compound; space group; system; method; maximum displacement of a host atom from its unrelaxed position [Å]
intermetallic Mo2NiAl9; P1, No. 1; neutral interstitial nitrogen atom, 36-atom supercell; r2SCAN meta-GGA; 0.323